First-principles data

Crystal, Symmetry, System, Method, Result
tetragonal Ge5Ir4, "P-4c2, no. 116", -, r2SCAN+rVV10, atomic volume 16.1 Å^3/atom
Ti4GeSi3, P21/m, -, GGA-PBEsol, shear modulus 99 GPa; Young's modulus (Y) 243 GPa
Sc2O2S, P63/mmc, (0001) surface, r2SCAN+rVV10, surface energy per unit area 1.16 J m⁻²
La3Ga5O12, Ia-3d, (110) surface, r²SCAN, surface energy per unit area 1.20 J m⁻²